Relaxed structures from a DFT study of the reaction In(CH3)3(g) → In(CH3)2* + CH3* (dissociative adsorption) at two neighbouring rebonded atoms at a step's foot (bare Si and bare Si) on otherwise H-covered Si(001)-2×1 with rebonded SB steps

They can include metastable forms and reference structures, such as a clean host or a free molecule. Learned potentials proposed many of the starting structures, and made any amorphous part.

A slab (C3H99InSi204), relaxed in r2SCAN+rVV10 with the first 128 atoms held:
307
Lattice="15.3748 0 0 0 30.7495 0 0 0 27.5" pbc="T T F"
H 1.922 0.789 6
H 5.766 0.789 6
H 9.609 0.789 6
H 13.453 0.789 6
H 1.922 3.055 6
H 5.766 3.055 6
H 9.609 3.055 6
H 13.453 3.055 6
H 1.922 4.633 6
H 5.766 4.633 6
H 9.609 4.633 6
H 13.453 4.633 6
H 1.922 6.899 6
H 5.766 6.899 6
H 9.609 6.899 6
H 13.453 6.899 6
H 1.922 8.476 6
H 5.766 8.476 6
H 9.609 8.476 6
H 13.453 8.476 6
H 1.922 10.742 6
H 5.766 10.742 6
H 9.609 10.742 6
H 13.453 10.742 6
H 1.922 12.32 6
H 5.766 12.32 6
H 9.609 12.32 6
H 13.453 12.32 6
H 1.922 14.586 6
H 5.766 14.586 6
H 9.609 14.586 6
H 13.453 14.586 6
H 1.922 16.164 6
H 5.766 16.164 6
H 9.609 16.164 6
H 13.453 16.164 6
H 1.922 18.43 6
H 5.766 18.43 6
H 9.609 18.43 6
H 13.453 18.43 6
H 1.922 20.007 6
H 5.766 20.007 6
H 9.609 20.007 6
H 13.453 20.007 6
H 1.922 22.273 6
H 5.766 22.273 6
H 9.609 22.273 6
H 13.453 22.273 6
H 1.922 23.851 6
H 5.766 23.851 6
H 9.609 23.851 6
H 13.453 23.851 6
H 1.922 26.117 6
H 5.766 26.117 6
H 9.609 26.117 6
H 13.453 26.117 6
H 1.922 27.695 6
H 5.766 27.695 6
H 9.609 27.695 6
H 13.453 27.695 6
H 1.922 29.961 6
H 5.766 29.961 6
H 9.609 29.961 6
H 13.453 29.961 6
Si 1.922 1.922 6.968
Si 5.766 1.922 6.968
Si 9.609 1.922 6.968
Si 13.453 1.922 6.968
Si 1.922 5.766 6.968
Si 5.766 5.766 6.968
Si 9.609 5.766 6.968
Si 13.453 5.766 6.968
Si 1.922 9.609 6.968
Si 5.766 9.609 6.968
Si 9.609 9.609 6.968
Si 13.453 9.609 6.968
Si 1.922 13.453 6.968
Si 5.766 13.453 6.968
Si 9.609 13.453 6.968
Si 13.453 13.453 6.968
Si 1.922 17.297 6.968
Si 5.766 17.297 6.968
Si 9.609 17.297 6.968
Si 13.453 17.297 6.968
Si 1.922 21.14 6.968
Si 5.766 21.14 6.968
Si 9.609 21.14 6.968
Si 13.453 21.14 6.968
Si 1.922 24.984 6.968
Si 5.766 24.984 6.968
Si 9.609 24.984 6.968
Si 13.453 24.984 6.968
Si 1.922 28.828 6.968
Si 5.766 28.828 6.968
Si 9.609 28.828 6.968
Si 13.453 28.828 6.968
Si 0 1.922 8.327
Si 3.844 1.922 8.327
Si 7.687 1.922 8.327
Si 11.531 1.922 8.327
Si 0 5.766 8.327
Si 3.844 5.766 8.327
Si 7.687 5.766 8.327
Si 11.531 5.766 8.327
Si 0 9.609 8.327
Si 3.844 9.609 8.327
Si 7.687 9.609 8.327
Si 11.531 9.609 8.327
Si 0 13.453 8.327
Si 3.844 13.453 8.327
Si 7.687 13.453 8.327
Si 11.531 13.453 8.327
Si 0 17.297 8.327
Si 3.844 17.297 8.327
Si 7.687 17.297 8.327
Si 11.531 17.297 8.327
Si 0 21.14 8.327
Si 3.844 21.14 8.327
Si 7.687 21.14 8.327
Si 11.531 21.14 8.327
Si 0 24.984 8.327
Si 3.844 24.984 8.327
Si 7.687 24.984 8.327
Si 11.531 24.984 8.327
Si 0 28.828 8.327
Si 3.844 28.828 8.327
Si 7.687 28.828 8.327
Si 11.531 28.828 8.327
Si -0.001 3.844 9.63
Si 3.842 3.844 9.63
Si 7.69 3.844 9.632
Si 11.531 3.844 9.631
Si 3.852 11.523 9.617
Si 7.673 11.529 9.609
Si 11.555 11.521 9.625
Si 15.349 11.527 9.614
Si 3.863 26.911 9.616
Si 7.668 26.911 9.616
Si 11.551 26.911 9.616
Si 15.355 26.911 9.616
Si 3.864 15.383 9.668
Si 7.663 15.382 9.667
Si 11.561 15.383 9.669
Si 15.348 15.381 9.667
Si 3.877 19.219 9.712
Si 7.656 19.219 9.712
Si 11.565 19.219 9.711
Si 15.342 19.219 9.71
Si 3.869 23.057 9.669
Si 7.663 23.057 9.669
Si 11.556 23.057 9.668
Si 15.35 23.057 9.669
Si 3.837 7.714 9.789
Si 7.693 7.715 9.789
Si 11.543 7.713 9.792
Si 15.369 7.719 9.797
Si 3.845 30.719 9.794
Si 7.686 30.719 9.795
Si 11.533 30.719 9.794
Si 15.372 30.719 9.794
Si 1.921 3.844 10.944
Si 5.765 3.84 10.943
Si 9.611 3.846 10.948
Si 13.452 3.847 10.946
Si 1.913 11.496 10.873
Si 9.597 11.513 10.886
Si 9.611 15.398 10.949
Si 1.922 26.94 10.869
Si 9.609 26.941 10.869
Si 5.776 11.597 10.951
Si 13.454 11.573 10.968
Si 1.919 15.382 10.954
Si 1.922 19.219 11.006
Si 9.611 19.223 11.006
Si 1.922 23.057 10.953
Si 9.61 23.059 10.952
Si 5.766 26.857 10.958
Si 13.453 26.858 10.958
Si 5.764 15.446 11.065
Si 13.455 15.426 11.076
Si 5.766 23.01 11.073
Si 13.453 23.01 11.072
Si 5.766 7.748 11.222
Si 9.617 7.74 11.225
Si 1.921 7.756 11.236
Si 5.767 19.222 11.175
Si 13.454 19.219 11.174
Si 1.921 30.68 11.234
Si 5.764 30.658 11.244
Si 9.61 30.68 11.234
Si 13.453 30.661 11.245
Si 13.454 7.789 11.256
Si 1.911 13.395 12.162
Si 9.638 13.42 12.165
Si 1.922 25.044 12.161
Si 9.61 25.045 12.161
Si 5.749 13.492 12.331
Si 13.445 13.469 12.339
Si 1.921 17.271 12.305
Si 9.615 17.279 12.308
Si 1.922 21.169 12.304
Si 9.611 21.172 12.304
Si 5.766 24.968 12.338
Si 13.453 24.968 12.338
Si 1.92 2.01 12.429
Si 5.765 2 12.425
Si 9.611 2.009 12.428
Si 13.452 2.005 12.426
Si 1.92 5.676 12.43
Si 5.767 5.673 12.432
Si 9.61 5.674 12.444
Si 13.451 5.688 12.427
Si 1.92 9.848 12.529
Si 5.742 9.838 12.534
Si 9.738 9.808 12.53
Si 1.922 28.589 12.525
Si 9.61 28.589 12.525
Si 13.421 9.886 12.575
Si 5.767 17.279 12.562
Si 13.453 17.274 12.555
Si 5.766 21.168 12.557
Si 13.454 21.166 12.555
Si 5.765 28.558 12.559
Si 13.453 28.559 12.559
Si 7.766 10.74 13.347
Si 7.75 13.218 13.54
Si 3.845 2.636 13.641
Si 7.685 2.635 13.638
Si 11.533 2.639 13.644
Si 15.372 2.64 13.642
Si 3.842 5.048 13.644
Si 15.37 5.052 13.644
Si 0.055 13.127 13.571
Si 3.774 13.146 13.566
Si 11.475 13.11 13.583
Si 0.062 25.304 13.567
Si 3.781 25.304 13.567
Si 7.75 25.305 13.567
Si 11.469 25.305 13.567
Si 7.684 5.045 13.654
Si 11.538 5.051 13.652
Si 0.013 10.624 13.741
Si 3.821 10.653 13.733
Si 0.024 27.803 13.736
Si 3.82 27.803 13.736
Si 7.711 27.804 13.736
Si 11.508 27.803 13.736
Si 0.114 17.181 13.804
Si 3.727 17.184 13.805
Si 7.808 17.19 13.808
Si 11.419 17.18 13.809
Si 0.116 21.257 13.804
Si 3.728 21.258 13.804
Si 7.805 21.261 13.804
Si 11.417 21.259 13.804
Si 11.537 10.589 13.907
Si 0.705 15.065 14.9
Si 3.126 15.075 14.906
Si 8.427 15.094 14.931
Si 10.846 15.059 14.903
Si 0.711 23.37 14.901
Si 3.132 23.371 14.901
Si 8.4 23.373 14.901
Si 10.821 23.372 14.901
H -0.001 2.112 15.039
H 3.845 2.11 15.038
H 7.684 2.105 15.034
H 11.533 2.108 15.039
H -0.001 5.578 15.041
H 3.845 5.575 15.041
H 9.623 7.512 15.027
Si 0.713 19.219 14.981
Si 3.128 19.222 14.982
Si 8.407 19.228 14.984
Si 10.822 19.222 14.981
H 7.67 5.554 15.054
H 11.54 5.575 15.05
H 3.846 10.149 15.137
H 0.04 28.294 15.146
H 3.804 28.294 15.146
H 7.727 28.295 15.145
H 11.492 28.294 15.146
H 0.042 10.142 15.153
H 8.262 8.621 15.266
C 9.162 8.207 15.735
H 8.951 11.998 16.065
H 0.225 15.069 16.315
H 3.617 15.067 16.316
H 7.905 15.063 16.328
H 11.33 15.076 16.315
H 0.227 23.369 16.314
H 3.617 23.37 16.314
H 7.916 23.371 16.314
H 11.306 23.371 16.314
In 10.604 9.761 16.354
H 0.22 19.219 16.391
H 3.623 19.219 16.391
H 7.912 19.225 16.393
H 11.314 19.224 16.391
H 8.835 7.63 16.604
C 9.682 11.712 16.827
H 10.453 12.484 16.876
H 12.824 8.238 16.956
C 12.363 9.089 17.461
H 13.101 9.888 17.539
H 9.163 11.675 17.788
H 12.081 8.779 18.469

A slab (C3H99InSi204), relaxed in r2SCAN+rVV10 with the first 128 atoms held:
307
Lattice="15.3748 0 0 0 30.7495 0 0 0 27.5" pbc="T T F"
H 1.922 0.789 6
H 5.766 0.789 6
H 9.609 0.789 6
H 13.453 0.789 6
H 1.922 3.055 6
H 5.766 3.055 6
H 9.609 3.055 6
H 13.453 3.055 6
H 1.922 4.633 6
H 5.766 4.633 6
H 9.609 4.633 6
H 13.453 4.633 6
H 1.922 6.899 6
H 5.766 6.899 6
H 9.609 6.899 6
H 13.453 6.899 6
H 1.922 8.476 6
H 5.766 8.476 6
H 9.609 8.476 6
H 13.453 8.476 6
H 1.922 10.742 6
H 5.766 10.742 6
H 9.609 10.742 6
H 13.453 10.742 6
H 1.922 12.32 6
H 5.766 12.32 6
H 9.609 12.32 6
H 13.453 12.32 6
H 1.922 14.586 6
H 5.766 14.586 6
H 9.609 14.586 6
H 13.453 14.586 6
H 1.922 16.164 6
H 5.766 16.164 6
H 9.609 16.164 6
H 13.453 16.164 6
H 1.922 18.43 6
H 5.766 18.43 6
H 9.609 18.43 6
H 13.453 18.43 6
H 1.922 20.007 6
H 5.766 20.007 6
H 9.609 20.007 6
H 13.453 20.007 6
H 1.922 22.273 6
H 5.766 22.273 6
H 9.609 22.273 6
H 13.453 22.273 6
H 1.922 23.851 6
H 5.766 23.851 6
H 9.609 23.851 6
H 13.453 23.851 6
H 1.922 26.117 6
H 5.766 26.117 6
H 9.609 26.117 6
H 13.453 26.117 6
H 1.922 27.695 6
H 5.766 27.695 6
H 9.609 27.695 6
H 13.453 27.695 6
H 1.922 29.961 6
H 5.766 29.961 6
H 9.609 29.961 6
H 13.453 29.961 6
Si 1.922 1.922 6.968
Si 5.766 1.922 6.968
Si 9.609 1.922 6.968
Si 13.453 1.922 6.968
Si 1.922 5.766 6.968
Si 5.766 5.766 6.968
Si 9.609 5.766 6.968
Si 13.453 5.766 6.968
Si 1.922 9.609 6.968
Si 5.766 9.609 6.968
Si 9.609 9.609 6.968
Si 13.453 9.609 6.968
Si 1.922 13.453 6.968
Si 5.766 13.453 6.968
Si 9.609 13.453 6.968
Si 13.453 13.453 6.968
Si 1.922 17.297 6.968
Si 5.766 17.297 6.968
Si 9.609 17.297 6.968
Si 13.453 17.297 6.968
Si 1.922 21.14 6.968
Si 5.766 21.14 6.968
Si 9.609 21.14 6.968
Si 13.453 21.14 6.968
Si 1.922 24.984 6.968
Si 5.766 24.984 6.968
Si 9.609 24.984 6.968
Si 13.453 24.984 6.968
Si 1.922 28.828 6.968
Si 5.766 28.828 6.968
Si 9.609 28.828 6.968
Si 13.453 28.828 6.968
Si 0 1.922 8.327
Si 3.844 1.922 8.327
Si 7.687 1.922 8.327
Si 11.531 1.922 8.327
Si 0 5.766 8.327
Si 3.844 5.766 8.327
Si 7.687 5.766 8.327
Si 11.531 5.766 8.327
Si 0 9.609 8.327
Si 3.844 9.609 8.327
Si 7.687 9.609 8.327
Si 11.531 9.609 8.327
Si 0 13.453 8.327
Si 3.844 13.453 8.327
Si 7.687 13.453 8.327
Si 11.531 13.453 8.327
Si 0 17.297 8.327
Si 3.844 17.297 8.327
Si 7.687 17.297 8.327
Si 11.531 17.297 8.327
Si 0 21.14 8.327
Si 3.844 21.14 8.327
Si 7.687 21.14 8.327
Si 11.531 21.14 8.327
Si 0 24.984 8.327
Si 3.844 24.984 8.327
Si 7.687 24.984 8.327
Si 11.531 24.984 8.327
Si 0 28.828 8.327
Si 3.844 28.828 8.327
Si 7.687 28.828 8.327
Si 11.531 28.828 8.327
Si 0 3.844 9.63
Si 3.844 3.844 9.63
Si 7.688 3.844 9.63
Si 11.531 3.844 9.629
Si 3.863 11.526 9.616
Si 7.668 11.527 9.616
Si 11.552 11.527 9.614
Si 15.354 11.526 9.617
Si 3.863 26.91 9.616
Si 7.668 26.91 9.616
Si 11.551 26.911 9.616
Si 15.355 26.91 9.616
Si 3.868 15.381 9.668
Si 7.664 15.38 9.669
Si 11.557 15.381 9.668
Si 15.35 15.38 9.67
Si 3.877 19.218 9.711
Si 7.655 19.218 9.711
Si 11.564 19.218 9.711
Si 15.342 19.218 9.711
Si 3.869 23.056 9.669
Si 7.663 23.056 9.669
Si 11.556 23.056 9.669
Si 15.35 23.056 9.669
Si 3.847 7.719 9.796
Si 7.685 7.718 9.794
Si 11.531 7.719 9.795
Si 15.373 7.718 9.794
Si 3.845 30.719 9.794
Si 7.685 30.719 9.794
Si 11.533 30.719 9.794
Si 15.373 30.719 9.795
Si 1.922 3.843 10.945
Si 5.766 3.844 10.945
Si 9.61 3.844 10.944
Si 13.453 3.844 10.944
Si 1.922 11.496 10.869
Si 9.611 11.5 10.866
Si 1.922 26.939 10.869
Si 9.609 26.939 10.869
Si 5.766 11.577 10.957
Si 13.45 11.581 10.959
Si 1.922 15.379 10.953
Si 9.612 15.381 10.952
Si 1.922 19.217 11.006
Si 9.609 19.218 11.007
Si 1.922 23.055 10.953
Si 9.609 23.055 10.953
Si 5.766 26.857 10.958
Si 13.453 26.857 10.958
Si 5.765 15.427 11.07
Si 13.453 15.426 11.074
Si 5.766 23.008 11.073
Si 13.453 23.008 11.073
Si 1.922 7.758 11.234
Si 5.768 7.78 11.246
Si 9.606 7.765 11.236
Si 13.453 7.779 11.243
Si 5.766 19.218 11.174
Si 13.452 19.217 11.175
Si 1.922 30.679 11.234
Si 5.765 30.658 11.245
Si 9.61 30.678 11.234
Si 13.453 30.659 11.245
Si 1.923 13.392 12.162
Si 9.617 13.395 12.158
Si 1.922 25.043 12.161
Si 9.609 25.043 12.161
Si 5.766 13.469 12.333
Si 13.449 13.469 12.341
Si 1.922 17.268 12.304
Si 9.609 17.268 12.304
Si 1.922 21.167 12.304
Si 9.609 21.167 12.304
Si 5.766 24.966 12.338
Si 13.453 24.966 12.338
Si 1.922 2.01 12.429
Si 5.765 2.002 12.425
Si 9.61 2.009 12.427
Si 13.453 2.004 12.427
Si 1.922 5.678 12.428
Si 5.766 5.685 12.426
Si 9.608 5.681 12.426
Si 13.454 5.686 12.424
Si 1.921 9.847 12.527
Si 9.6 9.861 12.523
Si 1.922 28.587 12.525
Si 9.609 28.587 12.525
Si 5.779 9.88 12.56
Si 13.442 9.878 12.558
Si 5.766 17.271 12.555
Si 13.451 17.27 12.557
Si 5.766 21.164 12.555
Si 13.452 21.163 12.556
Si 5.765 28.557 12.559
Si 13.453 28.557 12.56
Si -0.001 2.638 13.642
Si 3.846 2.638 13.642
Si 7.686 2.635 13.639
Si 11.532 2.639 13.642
Si 3.846 5.049 13.641
Si 7.687 5.045 13.638
Si 15.373 5.049 13.641
Si 11.532 5.051 13.637
Si 0.061 13.133 13.566
Si 3.784 13.131 13.566
Si 7.752 13.125 13.55
Si 11.469 13.12 13.573
Si 0.062 25.302 13.567
Si 3.781 25.302 13.567
Si 7.75 25.302 13.567
Si 11.469 25.302 13.567
Si 0.019 10.634 13.732
Si 3.827 10.629 13.731
Si 0.024 27.801 13.736
Si 3.82 27.801 13.736
Si 7.711 27.801 13.736
Si 11.507 27.801 13.737
Si 7.707 10.624 13.784
Si 11.499 10.613 13.761
Si 0.115 17.18 13.803
Si 3.729 17.18 13.803
Si 7.803 17.176 13.803
Si 11.414 17.176 13.806
Si 0.115 21.255 13.803
Si 3.728 21.255 13.803
Si 7.803 21.254 13.804
Si 11.415 21.254 13.804
Si 0.713 15.066 14.9
Si 3.133 15.066 14.899
Si 8.392 15.056 14.893
Si 10.814 15.059 14.899
Si 0.712 23.369 14.9
Si 3.132 23.369 14.9
Si 8.399 23.368 14.9
Si 10.819 23.368 14.9
H -0.001 2.113 15.04
H 3.845 2.113 15.04
H 7.688 2.111 15.038
H 11.531 2.117 15.041
H 3.846 5.576 15.04
H 7.69 5.561 15.039
H 11.53 5.579 15.036
H 15.373 5.576 15.039
Si 0.715 19.217 14.98
Si 3.129 19.217 14.98
Si 8.401 19.215 14.979
Si 10.815 19.215 14.981
H 0.037 10.144 15.144
H 3.818 10.141 15.145
H 0.04 28.293 15.146
H 3.804 28.293 15.146
H 7.727 28.293 15.146
H 11.491 28.293 15.146
C 11.487 9.981 15.544
H 11.328 8.9 15.571
H 12.437 10.196 16.038
H 10.705 10.475 16.128
In 7.936 9.971 16.279
H 0.23 15.066 16.314
H 3.617 15.066 16.313
H 7.907 15.058 16.307
H 11.294 15.063 16.315
H 0.228 23.369 16.314
H 3.616 23.369 16.313
H 7.915 23.369 16.313
H 11.303 23.369 16.314
H 0.222 19.218 16.39
H 3.623 19.218 16.39
H 7.908 19.217 16.389
H 11.308 19.218 16.391
H 6.767 7.498 16.519
H 8.49 7.378 16.882
C 7.592 7.978 17.044
H 9.155 12.336 16.976
C 8.53 11.639 17.537
H 7.633 12.178 17.853
H 7.381 8.008 18.112
H 9.065 11.307 18.427
